DFT results

PBEsol gives Pd2MgSr [#166] an elastic-constant Debye temperature T_D of 244.8 K.
LDA predicts that Pb2CdSeTe2 [#119] has a ΔH_f of -0.18 eV atom⁻¹.
GAM gives Sn4AuRu [#123] an average DOS within approximately ±0.2 eV of the Fermi level of 0.488 states/eV per atom.
r2SCAN predicts that In4P2AsSb [#156] ((0001) plane strained biaxially by -1%) has a V/N of 28.3 Å3/atom.
HSE06+BSE gives Na2LaO6I [R-3] (+2% biaxial strain in the (11-20) plane, other dimensions held) (remark: doubtful) a binding energy of the first direct exciton of 1.583 eV and a n at 589 nm including e–h interaction of 1.917.
CHGNet 0.3.0+D3(BJ) (machine-learned potential) predicts that WRb3O3F3 [#146] has a polycrystalline shear modulus in the Voigt-Reuss-Hill approximation of 10.98 GPa, an isotropic Young's modulus in the Voigt–Reuss–Hill (VRH) scheme of 29.56 GPa, a stiffness matrix element C11 of 51.15 GPa, a stiffness matrix element C12 of 29.61 GPa, a stiffness matrix element C13 of 24.12 GPa and a stiffness matrix element C33 of 36.88 GPa.
PBEsol gives Zn4BeSe3Te2 [#44] a speed of sound (shear waves, polycrystal) of 2.321 km/s and an elastic-constant Debye temperature T_D of 269.9 K.
PBEsol predicts that AlGaBAs3 [#20] has a ΔH_f of -0.17 eV atom⁻¹.
r2SCAN gives ZnNi3Si2 [#191] a lattice parameter along the a axis of 4.919 Å, a c of 3.682 Å, a crystallographic density D_x of 6.407 g/cm^3 and a mean NN distance of 2.347 Å.
HISS predicts that YAgSSe [#160] has a frequency of the lowest Γ-point optical mode (negative values denote imaginary frequencies) of 37.31 cm^-1.
r2SCAN gives IrTi [#51] (remark: without LO-TO splitting) a maximum zone-center phonon frequency (no LO-TO splitting) of 268 cm^-1.
MACE-MPA-0 (machine-learned potential) predicts that h-MgO [#194] ((11-20) in-plane biaxial strain of +1.5%, no out-of-plane cell relaxation) has an E_strained − E_unstrained of 4.263 meV/atom and an average in-plane stress (tensile positive) of 3.897 GPa.
MACE-MPA-0 (machine-learned potential) predicts that Au3PdTi2 [#99] has a frequency of the lowest Γ-point optical mode (negative values denote imaginary frequencies) of 70.21 cm^-1.
LDA gives Sn2SiGe2 [#160] (at 2 GPa) an average DOS within approximately ±0.2 eV of the Fermi level of 0.094 states/eV per atom.
LDA predicts that Zn2Hg4S3Se3 [#156] ((0001) plane strained biaxially by -0.75%) has an E_strained − E_unstrained of 0.768 meV/atom and an average in-plane stress (tensile positive) of -0.679 GPa.
optB88-vdW predicts that CdGeP2 chalcopyrite (uniaxial strain ε = -1% along [001]) has a frequency of the lowest Γ-point optical mode (negative values denote imaginary frequencies) of 59.65 cm^-1.
HSE06 predicts that InPdRuCa [#216] has a computed band gap of 0.00 eV.
PBEsol predicts that RbBr2 [#139] has a V/N of 39.0 Å3/atom.
PBEsol gives Mn2La2O3Te2 [#139] ((100) plane strained biaxially by -1.6%) (remark: without LO-TO splitting) a maximum zone-center phonon frequency (no LO-TO splitting) of 428 cm^-1.
r2SCAN gives IrLi4O4 [#12] (remark: not the ground state) an average distance from the Li site to the atoms in its nearest-neighbour shell of 2.166 Å.
LDA predicts that CuMg2N2 [#12] (remark: doubtful: it includes the strain energy of another functional's geometry) has a ΔH_f of -0.44 eV atom⁻¹.
HSE06+D3(BJ) gives POF [#33] a V/N of 16.7 Å3/atom.
WC predicts that IrNaS2 [#164] has a directionally averaged hole effective mass (harmonic mean) of 0.901 m_e.
r2SCAN predicts that B2NAs [#122] (constrained to the B2NP lattice) has a computed band gap of 2.54 eV.